Calculations on the (0 0 1) facet of orthorhombic GdO(NO$_{2}$) in Cmme, No. 67 with HSE06, as a correction to r2SCAN+rVV10 (remark: the crystal distorts in a learned potential) yield an ionisation energy calculated with HSE06 of 8.46 eV and a HSE06 electron affinity of the most stable surface of 4.75 eV.

Calculations on hexagonal RbSn$_{3}$ in P6$_{3}$/mmc, No. 194 with r2SCAN+rVV10 yield a formation energy per atom of -0.2 eV atom⁻¹.

Calculations on monoclinic Y$_{2}$Fe$_{2}$Si$_{2}$B in Cm, No. 8 with r²SCAN yield a cell volume per atom of 17 Å^3/atom.

With r2SCAN, against HSE06's band edges, we obtain for the H interstitial (H$_\text{i}$) in orthorhombic Al$_{4}$SnO$_{7}$ in Pmn2$_{1}$, No. 31 a position of the defect's donor level below E$_{CBM}$ of 1.35 eV, an energy separation between the deepest defect level and the nearest band edge of 1.35 eV, an acceptor ionization energy ΔE$_{A}$ from the valence band edge of 3.32 eV and a formation energy of H_i⁺ at the VBM relative to H$_{2}$ gas of -1.38 eV.

Calculations on tetragonal ThGeTe in I4/mmm, No. 139 with r2SCAN+rVV10 yield a net magnetic moment μ of 0.0 μ_B/atom.

Calculations on Al2Pd5U (114) in I4/mmm with r²SCAN yield a r²SCAN adsorption energy of H of -0.67 eV, a DFT-r2SCAN CO adsorption energy of -1.437 eV and a ΔE(H*) − ΔE(CO*) computed with r2SCAN of 0.77 eV.

Calculations on trigonal In$_{2}$SeS in P3m1, No. 156 with G₀W₀@r2SCAN yield a one-shot GW band gap of 1.39 eV.

Measurements on MnI2 (P-3m1) find a density of 5 g/cm³ (given as specific gravity) and a cohesive energy of 175 kcal/mol (CdI2 type). With r2SCAN+rVV10, we obtain for trigonal MnI$_{2}$ (manganous iodide) in P$\bar{3}$m1, No. 164 a crystallographic density D$_{x}$ of 5.12 g cm⁻³, an energy above the convex hull of competing phases of -313 meV/atom and a cohesive energy (E$_{coh}$) of 2.94 eV atom⁻¹.